First-principles data

crystal & symmetry & case & functional & remark & result \\
\hline
LaAgO & No. 129 & - & optB86b-vdW+U+SOC & - & calculated energy separation between the highest filled and lowest empty states 0.000 eV \\
YMnAlS4 & Imma & Sn substituting for Al, 1 in 4 & r2SCAN & not the ground state; doubtful: the moment doesn't fit the electron count, so bands are partly filled on this k-mesh & calculated energy separation between the highest filled and lowest empty states 0.000 eV \\
ZnInAsSe & R3m & Cd substituting for Zn, 1 in 7 & LDA & - & calculated energy separation between the highest filled and lowest empty states 0.000 eV \\
PdFeCl$_{4}$ & No. 82 & neutral iron antisite on the palladium site ($\mathrm{Fe_{Pd}}$), 24 atoms per supercell & PBEsol & - & calculated energy separation between the highest filled and lowest empty states 0.000 eV \\
Cd$_{4}$Zn$_{4}$S$_{7}$Te & No. 6 & substitutional lithium on the zinc site ($\mathrm{Li_{Zn}}$) (site 1 of 4), 1 in every 8 substituted & TM & - & calculated energy separation between the highest filled and lowest empty states 0.000 eV \\
Ga$_{5}$Al$_{3}$N$_{4}$P$_{4}$ & No. 160 & neutral gallium antisite on the aluminum site ($\mathrm{Ga_{Al}}$) (next to 3 N and 1 P), 48 atoms per supercell & r2SCAN & - & calculated energy separation between the highest filled and lowest empty states 0.000 eV \\
TiSi2-type RuAl$_{2}$ & - & - & AM05 & - & calculated energy separation between the highest filled and lowest empty states 0.063 eV \\
CuSiO3 & P21/m & - & B1WC & not the ground state & calculated energy separation between the highest filled and lowest empty states 2.934 eV; maximum atom-resolved spin moment 0.711 μ_B \\
HfSn$_{2}$PtS$_{8}$ & No. 156 & neutral tin antisite on the sulfur site ($\mathrm{Sn_{S}}$) (site 7 of 8), 36 atoms per supercell & vdW-DF & - & calculated energy separation between the highest filled and lowest empty states 0.048 eV \\
Bi$_{2}$Sb$_{2}$Te$_{3}$ & No. 166 & substitutional lead on the bismuth site ($\mathrm{Pb_{Bi}}$), 1 in every 8 substituted & SCAN & - & calculated energy separation between the highest filled and lowest empty states 0.000 eV \\
SrGa$_{2}$B$_{2}$O$_{7}$ & No. 63 & substitutional nitrogen on the oxygen site ($\mathrm{N_{O}}$) (site 4 of 4), x_N = 3.57% & r2SCAN & - & calculated energy separation between the highest filled and lowest empty states 1.325 eV \\
HfTi$_{7}$Al$_{2}$N$_{6}$ & No. 156 & substitutional carbon on the nitrogen site ($\mathrm{C_{N}}$) (site 2 of 6), x_C = 16.7% & WC & - & calculated energy separation between the highest filled and lowest empty states 0.000 eV \\